r²SCAN predicts that Mn6IrAl in #38 has a density of 8.01 g/cm³, an energy above the convex hull of competing phases of 21 meV/atom, a cohesive energy of the solid of 4.02 eV per atom and an electronic DOS g(EF) of 0.47 per eV per atom. r²SCAN+U gives TaWO5 in #32 a magnetic moment of 0.00 μB per atom. r²SCAN gives Ga2Si in #13 a formation energy per atom of 0.03 eV per atom. PBEsol+DMFT at 600 K predicts that V2SiO4 in #74 has a DMFT fractional weight of one magnetic ion species in the states at the poorer gap edge of 81 %. r²SCAN predicts that Ga2SiO5 in #14 has a density of 4.91 g/cm³, an energy above the convex hull of competing phases of 70 meV/atom and a cohesive energy of the solid of 5.44 eV per atom. r²SCAN gives Ba4Nb4O11 in #123 a bulk modulus K of 162 GPa. r²SCAN predicts that CaCdTe2 in #113 has a modulus of elasticity in shear of 17 GPa and an E-modulus of 44 GPa. r²SCAN predicts that Mg3IrO6 in R3 has a density of 5.74 g/cm³, an energy above the convex hull of competing phases of 24 meV/atom and a cohesive energy of the solid of 5.00 eV per atom. r²SCAN gives FeRuIrAl in #99 (remark: the magnetic order is undecided) a magnetic moment of 1.07 μB per atom. r²SCAN+rVV10 gives ScCr2As2 in #164 a magnetic moment of 0.00 μB per atom. r²SCAN predicts that LiBC in P-6m2 has a magnetic moment of 0.00 μB per atom. r²SCAN predicts that LiBe4BN4 in Pmmn has a modulus of elasticity in shear of 170 GPa and an E-modulus of 404 GPa. r²SCAN gives Be4Si3CN8 in P1 a magnetic moment of 0.00 μB per atom. r²SCAN gives Be2GeO4 in I-42d a formation energy per atom of -2.43 eV per atom. r²SCAN predicts that Nb7B2 in #139 has a magnetic moment of 0.00 μB per atom. r²SCAN+U predicts that Ni3Fe2TeO9 in #158 has a calculated VBM–CBM gap of 2.19 eV.